Computed values

crystal, space group, case, method, result
NbSi7C3Ge5, R3m, -, PET-MAD-S 1.6 (machine-learned potential), formation energy per atom 0.30 eV per atom
CsBH2F2, P-4m2, Pmm2 atomic arrangement with 67% mixed pairs, RPA@r²SCAN, ΔE relative to the Imm2 configuration 6.294 meV atom⁻¹